Simulation summary

Task: estimate the AK13 result for Na2ScInI6 (R3).
Answer: orientationally averaged electronic relative permittivity ε_r,∞ 3.893 and n_avg (long-wavelength limit, mean over directions) 1.973

Task: estimate the DFT-LDA result for Pb₃SiCl₂ (C2/m).
Answer: calculated band-gap energy 0.00 eV